Task: estimate the DFT (r2SCAN) result for ZrHfSr<sub>2</sub>As<sub>4</sub> (P2/m).
Answer: elastic constant C<sub>44</sub> 61.6 GPa, elastic constant C<sub>55</sub> 61.2 GPa, elastic constant C<sub>66</sub> 49.8 GPa, elastic constant C<sub>15</sub> -20.7 GPa, elastic constant C<sub>25</sub> 20.8 GPa and elastic constant C<sub>35</sub> 0.1 GPa

Q: What does DFT (r2SCAN) give for MoNaSbO<sub>5</sub> (P2<sub>1</sub>/c)?
A: The elastic constant C<sub>11</sub> is 78.1 GPa, the elastic constant C<sub>12</sub> is 34.9 GPa, the elastic constant C<sub>13</sub> is 29.4 GPa, the elastic constant C<sub>22</sub> is 57.9 GPa, the elastic constant C<sub>23</sub> is 23.9 GPa and the elastic constant C<sub>33</sub> is 69.3 GPa.

Q: What does DFT (r2SCAN) give for ordered Hf<sub>0.5</sub>Zr<sub>0.5</sub>Nb<sub>2</sub> (F-43m)?
A: The elastic constant C<sub>11</sub> is 183 GPa, the elastic constant C<sub>12</sub> is 127 GPa and the elastic constant C<sub>44</sub> is 26.0 GPa.

Task: estimate the DFT (r2SCAN) result for Y3Ru2Ga4 (C2/m).
Answer: elastic constant C<sub>11</sub> 146 GPa, elastic constant C<sub>12</sub> 76.2 GPa, elastic constant C<sub>13</sub> 53.0 GPa, elastic constant C<sub>22</sub> 202 GPa, elastic constant C<sub>23</sub> 80.5 GPa and elastic constant C<sub>33</sub> 167 GPa

Q: What does r²SCAN+U give for SnMn<sub>2</sub>NiO<sub>6</sub> (P1)?
A: The elastic constant C<sub>24</sub> is 6.5 GPa, the elastic constant C<sub>25</sub> is 1.9 GPa, the elastic constant C<sub>26</sub> is -3.9 GPa, the elastic constant C<sub>34</sub> is 19.0 GPa, the elastic constant C<sub>35</sub> is 3.4 GPa and the elastic constant C<sub>36</sub> is -0.2 GPa.

Q: What does DFT (r2SCAN) give for Rh<sub>15</sub>Ce<sub>2</sub>Si<sub>7</sub> (Pm-3m)?
A: The elastic constant C<sub>11</sub> is 300 GPa, the elastic constant C<sub>12</sub> is 183 GPa and the elastic constant C<sub>44</sub> is 70.6 GPa.

Task: estimate the DFT (r2SCAN) result for titanium diphosphide (TiP<sub>2</sub>) (Pnma).
Answer: elastic constant C<sub>44</sub> 62.5 GPa, elastic constant C<sub>55</sub> 110 GPa and elastic constant C<sub>66</sub> 107 GPa

Task: estimate the DFT (r2SCAN) result for Sc<sub>2</sub>N (P6<sub>3</sub>mc).
Answer: elastic constant C<sub>11</sub> 248 GPa, elastic constant C<sub>12</sub> 68.1 GPa, elastic constant C<sub>13</sub> 29.4 GPa, elastic constant C<sub>33</sub> 200 GPa and elastic constant C<sub>44</sub> 22.7 GPa

Q: What does r²SCAN+rVV10 give for C12H8MnN6O5 (P-1)?
A: The elastic constant C<sub>45</sub> is -0.2 GPa, the elastic constant C<sub>46</sub> is 1.4 GPa and the elastic constant C<sub>56</sub> is 4.7 GPa.

Q: What does DFT (r2SCAN) give for Y2IrCuGa4 (Amm2)?
A: The elastic constant C<sub>44</sub> is 49.7 GPa, the elastic constant C<sub>55</sub> is 60.2 GPa and the elastic constant C<sub>66</sub> is 97.0 GPa.

Task: estimate the DFT (r2SCAN) result for MgCu<sub>3</sub>Ba<sub>2</sub>F<sub>14</sub> (P-1).
Answer: elastic constant C<sub>11</sub> 125 GPa, elastic constant C<sub>12</sub> 56.1 GPa, elastic constant C<sub>13</sub> 51.0 GPa, elastic constant C<sub>22</sub> 94.4 GPa, elastic constant C<sub>23</sub> 37.7 GPa and elastic constant C<sub>33</sub> 134 GPa

Q: What does r²SCAN+rVV10 give for Sn<sub>2</sub>Ba<sub>3</sub>Sb<sub>2</sub> (C2/m)?
A: The elastic constant C<sub>46</sub> is -5.7 GPa.

Q: What does DFT (r2SCAN) give for TiAsO<sub>4</sub>F (C2/c)?
A: The elastic constant C<sub>44</sub> is 35.8 GPa, the elastic constant C<sub>55</sub> is 88.2 GPa, the elastic constant C<sub>66</sub> is 55.1 GPa, the elastic constant C<sub>15</sub> is -50.3 GPa, the elastic constant C<sub>25</sub> is -1.9 GPa and the elastic constant C<sub>35</sub> is 19.0 GPa.

Task: estimate the DFT (r2SCAN) result for Al<sub>2</sub>ZnSc<sub>3</sub> (P4/mmm).
Answer: elastic constant C<sub>11</sub> 115 GPa, elastic constant C<sub>12</sub> 61.5 GPa, elastic constant C<sub>13</sub> 71.9 GPa, elastic constant C<sub>33</sub> 102 GPa, elastic constant C<sub>44</sub> 91.8 GPa and elastic constant C<sub>66</sub> 89.6 GPa

Task: estimate the r²SCAN+U result for MgMnV2O6 (Cm).
Answer: elastic constant C<sub>11</sub> 204 GPa, elastic constant C<sub>12</sub> 107 GPa, elastic constant C<sub>13</sub> 86.7 GPa, elastic constant C<sub>22</sub> 221 GPa, elastic constant C<sub>23</sub> 95.4 GPa and elastic constant C<sub>33</sub> 225 GPa

Task: estimate the DFT (r2SCAN) result for RhEuSr<sub>3</sub>O<sub>6</sub> (R-3c).
Answer: elastic constant C<sub>11</sub> 178 GPa, elastic constant C<sub>12</sub> 74.7 GPa, elastic constant C<sub>13</sub> 70.6 GPa, elastic constant C<sub>33</sub> 256 GPa, elastic constant C<sub>44</sub> 69.5 GPa and elastic constant C<sub>14</sub> 9.6 GPa